{"compound": "glassy InGaZnO4", "system": "O atom (bonded to 4 Zn; 3.94 Å from the defect) at interstitial H (charge +1; as a hydroxyl; nearest metals Zn at 2.4 Å, Ga at 2.5 Å, In at 2.8 Å, In at 2.9 Å and Zn at 2.9 Å)", "method": "LAK on r2SCAN geometries", "remark": "such values missed their lab check; a learned potential made the glass; includes a lasting rearrangement of the glass; the sign means little, as η is near 1", "C_Q (e²qQ/h) of ¹⁷O [MHz]": 1.55}